Computed values

GGA-PBEsol run on α-quartz SiO2(10-10) with 7.6 vicinal silanols per nm², band of the O-H stretch of hydrogen-bonded OH bonded to Si (the higher in wavenumber of 2 such; one mode per cell) at the reacting site after the step O-H* + HfCl4 → O-HfCl3* + HCl, in-plane cell area of 1.3 nm² (remark: not checked against measurements; the product may have lower forms) finished: IIR per cell (E ⊥ surface) = 16 km/mol
rev-vdW-DF2 run on SiF2(CH3)2 adsorbate on Pt(111) finished: adsorbate C–Si bond length = 1.85 angstrom, max. Si-F bond length (adsorbate) = 1.62 angstrom
r²SCAN run on Pt at the Σ5 (310)[001] symmetric tilt grain boundary in fcc Cu, substituting for Cu 1.6 Å from the boundary plane, one solute atom per 0.81 nm² (remark: this method missed its lab check) finished: solute segregation energy, referenced to a substitutional site in bulk Cu (negative values favour segregation) = -0.03 eV
ωB97M-V//r2SCAN+rVV10 run on (111) BaF2 surface, reaction Ba(py)* + pyridine(g) → Ba(py)2* (py = pyridine) at a top Ba atom (originally bonded to 7 F), surface area of 1.48 nm² per cell (remark: not checked against measurements; a state may be metastable) finished: reaction energy for uptake of the ligand = -0.53 eV